tetragonal Ni3Pd(110) surface (No. 123) (3.6 Å film) was studied in r2SCAN, where its magnetization M equals 0.69 Bohr magnetons per atom.
A (001)-oriented slab of silver ferrite (AgFeO2) (about 10 Å thick (on the ordered crystal's own axes), with Cu for the outermost Ag) was studied in r2SCAN, where its magnetization M equals 1.06 Bohr magnetons per atom.
Within r2SCAN, monoclinic CrF4Na2(010) surface (No. 14) (18.7 Å film) is found to have a magnetization M of 0.57 Bohr magnetons per atom.
cubic CoMn3Si(001) surface (No. 198) (6.0 Å film) was studied in r2SCAN, where its magnetization M equals 2.67 Bohr magnetons per atom.
Within PBEsol, monoclinic Cu3Ni3Rh (No. 8) is found to have a magnetization M of 0.32 Bohr magnetons per atom.
tetragonal NiTi2Zn5(100) surface (No. 139) (3.8 Å film) was studied in PBEsol+SOC, where its magnetization M equals 0.31 Bohr magnetons per atom.
cubic CoIrScSn(110) surface (No. 216) (6.7 Å film) was studied in HSE06, where its magnetization M equals 0.28 Bohr magnetons per atom.
Mn2FePtNi2 (P4mm) was studied in EV93, where its magnetization M equals 2.04 Bohr magnetons per atom.